Calculated properties

PET-OMat-S (machine-learned potential) gives HfZrMo₄N₆ (R3) (+0.8% (0001) biaxial strain) a strain energy per atom of 1.853 meV atom⁻¹ and an average in-plane normal stress (+ tensile, − compressive) of 3.400 GPa. PET-OMAD-S (machine-learned potential) gives Ti₄CN₃ (R3̄m) ((0001) biaxial strain, ε∥ = -4.5%, ε⊥ = 0) a strain energy per atom of 81.76 meV atom⁻¹ and an average in-plane normal stress (+ tensile, − compressive) of -33.86 GPa. r2SCAN gives Cu3Au-type Pt₃In (+0.8% (111) biaxial strain) (remark: doubtful: it includes the strain energy of another functional's geometry) a strain energy per atom of -1.517 meV atom⁻¹. LDA gives Pb₄SnS₃Te₂ (I4mm) (uniaxial strain ε = +1% along [110]) a strain energy per atom of 1.095 meV atom⁻¹ and a stress along the uniaxial loading direction (positive for tension) of 1.272 GPa. PET-OMAD-S (machine-learned potential) gives CSi₃ (P3m1) (uniaxial strain ε = -2.4% along [0001]) a strain energy per atom of 7.154 meV atom⁻¹ and a stress along the uniaxial loading direction (positive for tension) of -6.553 GPa. PBE+D3(BJ) predicts that WMoS₂Te₂ (P3m1) (-3% (0001) biaxial strain) has a strain energy per atom of 27.93 meV atom⁻¹ and an average in-plane normal stress (+ tensile, − compressive) of -7.411 GPa. r2SCAN predicts that ordered W₀.₂₅Mo₀.₇₅N (P6₃mc) ((0001) biaxial strain, ε∥ = +2%, ε⊥ = 0) (remark: doubtful) has a strain energy per atom of 18.05 meV atom⁻¹. PBE+D3(BJ) gives tellurium-I (uniaxial strain ε = +2% along [11̄00]) a strain energy per atom of 1.160 meV atom⁻¹ and a stress along the uniaxial loading direction (positive for tension) of 0.575 GPa. GFN1-xTB (tight binding) gives ordered Sn₀.₂Si₀.₈C (I4̄m2) (+3% (100) biaxial strain) a strain energy per atom of 27.55 meV atom⁻¹ and an average in-plane normal stress (+ tensile, − compressive) of 12.06 GPa. r2SCAN gives willemite-II Si3N4 (I-43d) (+1% uniaxial strain along [111]) a strain energy per atom of 1.590 meV atom⁻¹ and a stress along the uniaxial loading direction (positive for tension) of 5.312 GPa. r2SCAN+rVV10 gives boron nitride (Fmm2) (-2.4% (010) biaxial strain) a strain energy per atom of 38.67 meV atom⁻¹ and an average in-plane normal stress (+ tensile, − compressive) of -30.43 GPa. PBE+U predicts that ScCu₂GaO₄ (P3̄m1) (uniaxial strain ε = -1.6% along [0001]) has a strain energy per atom of 3.381 meV atom⁻¹ and a stress along the uniaxial loading direction (positive for tension) of -5.322 GPa.